the reaction RuCl2(CO)3(g) + Al(CH3)3(g) → RuAl(s) + 1/2 C2H6(g) + 2 CH3Cl(g) + 3 CO(g) by optB88-vdW//rev-vdW-DF2 (remark: this method missed its lab check, putting depositions too far uphill) -> ZPE-uncorrected reaction energy (electronic energies only) 1.17 eV, ΔG_rxn (200 °C, each gas at 1 bar) -0.86 eV, ΔG_rxn (300 °C, each gas at 1 bar) -1.26 eV, ΔG_rxn (400 °C, each gas at 1 bar) -1.65 eV
reaction MoH2Cp2(g) + 13 O2(g) → Mo(s) + 10 CO2(g) + 6 H2O(g) by optB88-vdW//rev-vdW-DF2 (remark: this method missed its lab check, putting depositions too far uphill) -> ZPE-uncorrected reaction energy (electronic energies only) -55.07 eV, ΔG_rxn (200 °C, each gas at 1 bar) -55.70 eV, ΔG_rxn (300 °C, each gas at 1 bar) -55.94 eV, ΔG_rxn (400 °C, each gas at 1 bar) -56.19 eV
reaction 3 HfSi(s) + Si3H8(g) → 3 HfSi2(s) + 4 H2(g) by optB88-vdW//rev-vdW-DF2 (remark: not checked against measurements) -> ZPE-uncorrected reaction energy (electronic energies only) -0.68 eV, ΔG_rxn (200 °C, each gas at 1 bar) -2.16 eV, ΔG_rxn (300 °C, each gas at 1 bar) -2.43 eV, ΔG_rxn (400 °C, each gas at 1 bar) -2.71 eV
the reaction ScCp3(g) + 1/2 Si2H6(g) → ScSi(s) + 3 CpH(g) by rev-vdW-DF2 (remark: this method missed its lab check, putting depositions too far uphill) -> ZPE-uncorrected reaction energy (electronic energies only) 1.32 eV, ΔG_rxn (200 °C, each gas at 1 bar) 0.26 eV, ΔG_rxn (300 °C, each gas at 1 bar) 0.03 eV, ΔG_rxn (400 °C, each gas at 1 bar) -0.20 eV
the reaction Al(CH3CH(CH2)CH3)3(g) + 1/2 [CoCl2]2(g) → Co(s) + Al(CH3CH(CH2)CH3)Cl2(g) + 2 CH3C(CH2)CH3(g) + H2(g) by rev-vdW-DF2 (remark: this method missed its lab check, putting depositions too far uphill) -> ZPE-uncorrected reaction energy (electronic energies only) -1.55 eV, ΔG_rxn (200 °C, each gas at 1 bar) -3.51 eV, ΔG_rxn (300 °C, each gas at 1 bar) -3.86 eV, ΔG_rxn (400 °C, each gas at 1 bar) -4.21 eV
the reaction Al(CH3CH(CH2)CH3)3(g) + NiCp(NO)(g) → NiAl(s) + 4/5 CpH(g) + CH3CH(CH3)CH3(g) + 2 CH3C(CH2)CH3(g) + CO(g) + 3/5 H2(g) + 1/2 N2(g) by optB88-vdW//rev-vdW-DF2 (remark: this method missed its lab check, putting depositions too far uphill) -> ZPE-uncorrected reaction energy (electronic energies only) -1.40 eV, ΔG_rxn (200 °C, each gas at 1 bar) -4.52 eV, ΔG_rxn (300 °C, each gas at 1 bar) -5.10 eV, ΔG_rxn (400 °C, each gas at 1 bar) -5.68 eV
reaction Al(C2H5)3(g) + 1/3 [CuCl]3(g) → Cu(s) + Al(C2H5)2Cl(g) + 1/2 C2H4(g) + 1/2 C2H6(g) by RPBE//rev-vdW-DF2 (remark: this method missed its lab check, putting depositions too far uphill) -> ZPE-uncorrected reaction energy (electronic energies only) -1.20 eV, ΔG_rxn (200 °C, each gas at 1 bar) -1.57 eV, ΔG_rxn (300 °C, each gas at 1 bar) -1.64 eV, ΔG_rxn (400 °C, each gas at 1 bar) -1.71 eV
reaction 5/3 AlH3(N(CH3)3)(g) + WBr5(g) → W(s) + 5/3 AlBr3(g) + 5/3 N(CH3)3(g) + 5/2 H2(g) by rev-vdW-DF2 (remark: this method missed its lab check, putting depositions too far uphill) -> ZPE-uncorrected reaction energy (electronic energies only) -4.04 eV, ΔG_rxn (200 °C, each gas at 1 bar) -6.05 eV, ΔG_rxn (300 °C, each gas at 1 bar) -6.44 eV, ΔG_rxn (400 °C, each gas at 1 bar) -6.83 eV